With r2SCAN ΔSCF on r2SCAN+rVV10 geometries, we obtain for an O atom (bonded to C and Si; accepting an H bond from N, accepting an H bond from O) of intact adsorbed (3-aminopropyl)triethoxysilane on a-Al₂O₃ functionalized with OH at 7.2 groups/nm² (coverage 0.45 per nm²) (remark: not checked against measurements; one small patch, and a learned potential made the glass; the surface is metastable, as it has a lower form) a core-level O 1s binding-energy shift (relative to O bonded to C and Si in gaseous APTES) of 0.35 eV, an initial-state part of the O 1s shift (relative to O bonded to C and Si in gaseous APTES) of 1.19 eV and a final-state (screening) part of the O 1s shift (relative to O bonded to C and Si in gaseous APTES) of -0.84 eV. Calculations on the reactant complex of the gas-phase ligand exchange SiH(N(CH3)2)3 + Zn(C2H5)2 → Si(CH2CH3)(N(CH3)2)3 + ZnH(C2H5) (singlet) with ωB97X-D3(BJ) yield a Zn–H separation for the bond created by the reaction of 3.30 Å and a Mayer bond order of the Zn–H bond formed in the reaction of 0.00.